Simulation summary

With r²SCAN+U, we obtain for a neutral O vacancy in Ca3Co2Ge3O12 in Ia-3d a net magnetic moment of the vacancy supercell relative to the pristine supercell of 2 μ_B.
Calculations on a neutral Nb vacancy in CrNbI6 in R3 with DFT-r2SCAN yield a net magnetic moment of the vacancy supercell relative to the pristine supercell of -5 μ_B.